Simulation summary

[MACE-MPA-0 (machine-learned potential)] ZrHf2C2N [C2, #5]: energy of mixing from ZrHf2N3 and ZrHf2C3 in the Immm structure = -65.53 meV/atom